Formula  Symmetry  System  Theory  Remark  Result
Li2O2Sr  No. 164  -  SevenNet-l3i5 (machine-learned potential)  -  heat of formation -2.13 eV atom⁻¹
Cu2Ni2Ti  No. 139  constrained to the TiCu2Al2 lattice  r²SCAN  -  density of states within about 0.2 eV of the Fermi energy 0.837 states/eV per atom; spin polarization around the Fermi energy -19.24 %; maximum local spin moment 0.815 μB
MgS4Zn3  No. 156  -  DFT-LDA  -  volume 19.4 Å³/atom
AgAs2Ba2Cu  No. 187  -  GGA-PBEsol  without LO-TO splitting  highest optical phonon frequency at Γ 194 cm^-1
AlMo4  No. 87  -  PET-OMat-S (machine-learned potential)  -  volume 15.6 Å³/atom
HgTe  No. 216  biaxial ε∥ = +0.5%, (110) plane  PBEsol+SOC  -  E_strain 0.313 meV per atom; average in-plane stress (tensile positive) 0.332 GPa
B3InP2Sb2  No. 115  -  PET-OMat-S (machine-learned potential)  -  second-order elastic constant C44 74.35 GPa; Poisson's ratio (Hill) 0.224; empirical Vickers hardness estimate 9.326 GPa; longitudinal wave velocity of the polycrystalline aggregate 5.811 km/s; vt (polycrystal) 3.464 km/s; Debye characteristic temperature from elastic data 433.6 K
ScNbRu4  F-43m  -  r²SCAN  -  density ρ 9.537 g/cc; average nearest-neighbour interatomic distance 2.698 angstrom; a-axis length 7.228 angstrom; mean bond length between the Ru site and its 6 nearest neighbours 2.555 angstrom